gaseous Zn(OH)
functional: PBE0-D3(BJ)
total dipole moment: 1.92 D
E(HOMO): -6.28 eV
computed ΔE_HOMO-LUMO: 3.16 eV
zero-point vibrational energy: 31.2 kJ mol⁻¹
S°(298 K): 252 J/(mol K)
harmonic IR peak position of the most intense band: 592 cm⁻¹

gaseous Y(acnac)3, acnac: 4-methylamino-3-penten-2-onato
functional: PBE0-D3(BJ)
total dipole moment: 2.13 D
E(HOMO): -5.68 eV
computed ΔE_HOMO-LUMO: 4.81 eV
zero-point vibrational energy: 1204.0 kJ mol⁻¹
S°(298 K): 818 J/(mol K)
harmonic IR peak position of the most intense band: 1574 cm⁻¹

isolated neutral Cr–Rb atom pair, positive sign corresponds to δ+ on Rb, lowest electronic state obtained
functional: scalar-relativistic r2SCAN
permanent dipole moment (PDM) at R = 1.2 Å: -0.34 D
permanent dipole moment (PDM) at R = 1.3 Å: -0.19 D
permanent dipole moment (PDM) at R = 1.4 Å: 0.27 D
permanent dipole moment (PDM) at R = 1.5 Å: 5.00 D
permanent dipole moment (PDM) at R = 1.6 Å: 5.26 D
permanent dipole moment (PDM) at R = 1.8 Å: 5.54 D

gaseous MoO2(N(CH3)2)F
functional: ωB97X-D3(BJ)
magnitude of the dipole moment: 4.81 D

gaseous Cu(NHMe), name: (methylamido)copper
functional: ωB97M-V without VV10//ωB97X-D3(BJ)
permanent electric dipole moment: 2.88 D

gaseous Ca(OMe)2
functional: PBE0-D3(BJ)
total dipole moment: 0.78 D
E(HOMO): -6.47 eV
computed ΔE_HOMO-LUMO: 5.21 eV
zero-point vibrational energy: 212.4 kJ mol⁻¹
S°(298 K): 372 J/(mol K)
harmonic IR peak position of the most intense band: 1193 cm⁻¹

isolated neutral Na–Y atom pair, positive sign corresponds to δ+ on Y, lowest electronic state obtained
functional: scalar-relativistic r2SCAN
permanent dipole moment (PDM) at R = 1.1 Å: 1.34 D
permanent dipole moment (PDM) at R = 1.2 Å: 1.12 D
permanent dipole moment (PDM) at R = 1.3 Å: 0.94 D
permanent dipole moment (PDM) at R = 1.4 Å: 0.84 D
permanent dipole moment (PDM) at R = 1.5 Å: 0.69 D
permanent dipole moment (PDM) at R = 1.6 Å: 0.16 D

gaseous ZnFI, name: fluoroiodozinc
functional: ωB97M-V without VV10//ωB97X-D3(BJ)
permanent electric dipole moment: 1.44 D